Computed values

DFT (r2SCAN) gives aluminum tantalate (I4_1md, #109) an E_f of -3.18 eV per atom. hybrid DFT (HSE06) predicts that BaHf3V8O24 (P-1, #2) has an E_f of -2.85 eV per atom. DFT-PBEsol predicts that NbIr4Zn3 (C2/m) has an E_f of -0.34 eV per atom. DFT (r2SCAN) predicts that Co10Ni3Si30 (R-3m, #166) has an E_f of -0.35 eV per atom. DFT (r2SCAN) predicts that Sc2Ni2Sn (P4/mbm, #127) has an E_f of -0.59 eV per atom. DFT (r2SCAN) gives ordered Sc0.2Al0.8N (P6_3mc, #186) an E_f of -1.64 eV per atom. DFT (r2SCAN) gives La5Zn3P3O5Br2 (P4/nmm, #129) an E_f of -2.49 eV per atom. DFT (r2SCAN) gives Al2Se3 (Cc) an E_f of -1.01 eV per atom. As measured, it has a formation enthalpy of -566.9 kJ/mol (monoclinic, 298.15 K).